| Formula | Space group | System | Theory | Remark | Result |
|---|---|---|---|---|---|
| electron-impact ion-pair formation of Cu⁺ and H⁻ from gas-phase CuH | - | - | ωB97M-V//ωB97X-D3(BJ) | not checked against measurements | thermochemical threshold energy at 0 K 9.70 eV |
| the gas-phase reaction Fe(C2H4)(CO)4 → Fe(C2H4)(CO)3 + CO | - | - | a collision-limit estimate on ωB97M(2)//PBE0-D3(BJ) | not checked against measurements; far from the other functionals; a ground state's spin is unsure | log10 of an upper bound on the high-pressure rate constant in s⁻¹ (200 °C) -8.6; log10 of an upper bound on the high-pressure rate constant in s⁻¹ (300 °C) -3.7; log10 of an upper bound on the high-pressure rate constant in s⁻¹ (400 °C) -0.2 |
| initially bare Al(110), after adsorbing 26.7 O per nm² | - | removal of one surface atom as AlO(g), 0.90 nm² cell | RPBE//r2SCAN+rVV10 | not checked against measurements; a rebuilt layer, which a real surface needn't reach; an upper bound | removal energy (at the easiest site found, with any ligands taken from the surface) 6.47 eV |
| alumina | - | Al recoil, corundum structure, bonded to 6 O, 190-atom cell at 0 K, kicked along [1 -0.81 -0.19 -0.49], 39° from pointing at a bonded neighbour, on a line that passes 0.7 Å from the Al atom 3.1 Å ahead, one trajectory after a recoil of 56.3 eV | RPBE on r2SCAN geometries | not checked against measurements | energy stored in the relaxed damage 7.52 eV |
| ruthenium | P6_3/mmc | [-12-10] step (for a miscut toward (0001)) on the (10-11) surface, unreconstructed, terrace ending in a close pair of planes, one layer high, from the vicinal (10-12) surface with terraces 6.0 Å wide, lowest-energy edge termination in PBEsol, whose least coordinated atom is Ru with 7 neighbours | LDA on rescaled PBEsol geometries | such dipoles came out smaller than the few measured ones | step dipole moment per period (positive if it lowers the work function) 0.159 D |
| Br/ZrSi2(021) adatom layer (Si-terminated substrate, axes c < a < b) | - | 0.92 nm² cell | r2SCAN+rVV10//rev-vdW-DF2 | not checked against measurements | mean formation energy per adsorbate (1.1 per nm², against Br2(g)) -2.43 eV; mean formation energy per adsorbate (2.2 per nm², against Br2(g)) -2.41 eV; mean formation energy per adsorbate (3.3 per nm², against Br2(g)) -2.37 eV; mean formation energy per adsorbate (4.4 per nm², against Br2(g)) -2.22 eV; mean formation energy per adsorbate (5.5 per nm², against Br2(g)) -2.11 eV; mean formation energy per adsorbate (6.6 per nm², against Br2(g)) -2.04 eV |
| (10-10)-oriented AlN whose outermost Al atoms each carry one NH2 and whose outermost N atoms each carry one H | - | Cl atom (no bond to the surface; accepting 5 H bonds from N) of reacted HCl (split into Cl (with no bond to the surface) and H (on N)), coverage 1.08 per nm² | r2SCAN ΔSCF on r2SCAN+rVV10 geometries | not checked against measurements; other products may be lower | core-level Cl 2p3/2 binding-energy shift (relative to Cl bonded to H in gaseous HCl) -6.09 eV; initial-state part of the Cl 2p3/2 shift (relative to Cl bonded to H in gaseous HCl) -3.56 eV; final-state (screening) part of the Cl 2p3/2 shift (relative to Cl bonded to H in gaseous HCl) -2.53 eV |
| Mo-Al compound Mo3Al | Pm-3n | interstitial O atom, under 1 bar of O2, if no compound forms | PBEsol on rescaled r2SCAN geometries | not checked against measurements | log10 of the solubility in O atoms per host atom (100 °C) -4.1; log10 of the solubility in O atoms per host atom (400 °C) -4.2; log10 of the solubility in O atoms per host atom (800 °C) -4.0 |
| a-In–Ga–Zn–O with cation ratio In:Ga:Zn = 1:4:1 | - | O atom (neighbours Ga at 1.84 Å (which has 4 O), Ga at 1.89 Å (3 O), Zn at 2.14 Å (4 O), Zn at 2.24 Å (5 O); 5.15 Å from the defect) at an O vacancy holding one H (charge 0; as H on metal; the missing O was bonded to 1 In and 3 Ga; nearest metals Ga at 1.8 Å, Ga at 2.0 Å, Ga at 2.4 Å, In at 2.5 Å and Ga at 3.3 Å) | HSE06 on r2SCAN geometries | not checked against measurements; a learned potential made the glass; this form is never the stable one in HSE06 | isotropic ¹⁷O hyperfine coupling -37.7 MHz; principal ¹⁷O hyperfine value (smallest in size) -27.4 MHz; principal ¹⁷O hyperfine value (middle in size) -27.9 MHz; principal ¹⁷O hyperfine value (largest in size) -58.0 MHz |
| clean silicon (001) surface with a 2×1 reconstruction | - | reaction SiH2Cl2(g) → SiHCl2* + H* (dissociative adsorption; SiHCl2 goes to the C atom and H to the Si atom) at the two atoms of one dimer (bare Si and bare C), 2.36 nm² cell | r2SCAN+rVV10 | - | Si-C distance at the transition state (a bond that the reaction forms) 2.76 Å; H-Si distance at the transition state (a bond that the reaction forms) 1.78 Å; Si-H distance at the transition state (a bond that the reaction breaks) 1.56 Å; lower bound on the transition state's imaginary frequency 111 cm-1 |
| splitting of adsorbed CN into adsorbed carbon and nitrogen atoms on the (111) surface of rhodium already carrying 6.0 nitrogen atoms per square nanometer | - | 1.01 nm² cell | r2SCAN+rVV10//rev-vdW-DF2 | the same calculation in rev-vdW-DF2 missed its lab check on clean surfaces' barriers; the layer rearranges into a lower form than its reference; the layer has a lower arrangement that the search missed; the slab's lower magnetic state isn't used | reverse activation barrier from the separately adsorbed products 1.78 eV |
| α-quartz SiO2 | P3221 | interstitial Si, charge +1, spin 1/2, about C1 symmetry, nucleus: O with 2 Si at 1.61 to 1.63 Å, 1.61 Å from the atom with the most spin | DD-PBE0 on HSE06 geometries | the state is in doubt | isotropic ¹⁷O hyperfine coupling a -7.60 MHz; axial ¹⁷O hyperfine coupling b (A∥ = a + 2b) -11.7 MHz; quadrupole coupling eQVzz/h of ¹⁷O -4.42 MHz; net spin on the atom (in its Voronoi cell) 0.067 electrons |
| the I2 stacking fault on (0001) in a random wurtzite Ga0.833Al0.167N alloy | - | without segregation | HSE06 on r2SCAN geometries | the same calculation in r2SCAN missed its lab check | fault energy 81.4 mJ/m² |
| gas-phase Ru(CO)2(NH3)⁺ production via e⁻ + Ru(CO)3(NH3) → Ru(CO)2(NH3)⁺ + CO + 2e⁻ | - | - | r2SCAN-D4//ωB97X-D3(BJ) | not checked against measurements | thermochemical threshold energy at 0 K 8.67 eV |
| the gas-phase dissociative ionization e⁻ + TeO2F → TeOF⁺ + O + 2 e⁻ | - | - | ωB97M-V//ωB97X-D3(BJ) | not checked against measurements | thermochemical threshold energy at 0 K 11.92 eV |
| Cu2Cd Laves phase | P6_3/mmc | - | r²SCAN | not checked against measurements | ballistic conductance per area (across the (0001) plane) 0.700 ×10¹⁵ S/m²; ballistic conductance per area (across the (10-10) plane) 0.803 ×10¹⁵ S/m²; ballistic conductance per area (across the (11-20) plane) 0.830 ×10¹⁵ S/m²; ballistic conductance per area (across the (10-11) plane) 0.793 ×10¹⁵ S/m²; ballistic conductance per area (mean over all planes) 0.790 ×10¹⁵ S/m² |
| wurtzite Ga0.75Sc0.25N doped with 16.7% B on the cation sites | - | stress-free, one quasi-random Ga28Sc12B8N48 cell | r2SCAN+rVV10 | this method missed its lab check | optical permittivity perpendicular to c 5.87; optical permittivity along c 6.00 |
| Ir_5 cluster on monolayer MoSe2 | - | lowest heaped or upright form | r2SCAN+rVV10 | - | shortest Ir-Ir distance within the cluster 2.41 Å; shortest distance to a surface Se atom 2.31 Å; net Bader charge on the cluster 0.03 e; net Hirshfeld spin moment on the cluster 2.7 μB; adhesion energy against the free cluster frozen in this shape (positive if bound) 4.93 eV |
| amorphous Ga-Zn oxide (Ga:Zn = 1:2) | - | Zn atom (bonded to 4 O at 1.92 to 2.10 Å), defect-free, quenched sample 2 | LAK on r2SCAN geometries | such values missed their lab check; a learned potential made the glass | quadrupole coupling C_Q of ⁶⁷Zn 18.0 MHz |
| titanium nitride | Fm-3m | interstitial Na diffusion | RPBE on r2SCAN geometries | not checked against measurements | migration barrier (in all three dimensions) 0.63 eV; solution energy at the highest saddle (against bulk Na) 10.39 eV |
| gas-phase dissociative ionization e⁻ + Hf(NH2)2(NMe2)2 → Hf(NH2)(NMe2)2⁺ + NH2 + 2 e⁻ | - | - | r2SCAN-D4//ωB97X-D3(BJ) | not checked against measurements | thermochemical threshold energy at 0 K 9.83 eV |
| CO⁺ + Pt(CO)2(PH3) + 2e⁻ fragmentation channel of gas-phase Pt(CO)3(PH3) under electron impact | - | - | r2SCAN-D4//ωB97X-D3(BJ) | not checked against measurements | thermochemical threshold energy at 0 K 14.77 eV |
| amorphous Si3N4 with 4.3×10¹⁴ cm⁻² NH2 and 4.3×10¹⁴ cm⁻² NH | - | reaction [C5HF6O2]* + MoCl5 → Cl* + [C5HF6O2]MoCl4 at a full inhibitor layer of hexafluoroacetylacetone (enol) (bound by Hhfac + NH2* → C5HO2F6* + NH3; 1.7 per nm²), less one molecule per cell,, 1.16 nm² cell | r2SCAN+rVV10 | one patch of a glass that a learned potential made; other bonds change too; the slab has a lower form | reacting Mo-O distance at the transition state 4.62 Å; reacting Cl-Si distance at the transition state 2.19 Å; reacting Mo-Cl distance at the transition state 2.70 Å; reacting O-Si distance at the transition state 2.37 Å |
| magnesium oxide | Fm-3m | Sc at the Mg position, charge +1, no free-carrier scattering, 1e20 defects/cm³ | PBEsol (partly with r2SCAN force constants) + T-matrix and Boltzmann transport | the same calculation in r2SCAN missed its lab check on dopants that give free carriers | mean phonon-defect scattering rate from the mass change alone (2 THz) 0.080 ns⁻¹; mean phonon-defect scattering rate from the mass change alone (3 THz) 0.51 ns⁻¹; mean phonon-defect scattering rate from the mass change alone (4 THz) 2.2 ns⁻¹; mean phonon-defect scattering rate from the mass change alone (6 THz) 40 ns⁻¹; mean phonon-defect scattering rate from the mass change alone (8 THz) 42 ns⁻¹; mean phonon-defect scattering rate from the mass change alone (12 THz) 14 ns⁻¹ |